First-principles data

Q: What does one-shot HSE06 on r2SCAN+rVV10 orbitals and geometries give for a freestanding HfO2 membrane with (100) faces and 8 cation layers, derived from the tetragonal P42/nmc polymorph (HF adsorbed on both surfaces at 1 per 37 Å² each, indexed to lattice parameters 3.6, 3.6 and 5.2 Å) (remark: not checked against measurements; it may have no barrier to the lower form; sensitive to the arrangement of H; only metastable; the k-mesh can miss a band edge)?
A: The ionisation energy (mean of both faces) is 8.30 eV, the electron affinity (mean of both faces) is 2.21 eV and the theoretical band gap (counting any surface states) is 6.09 eV.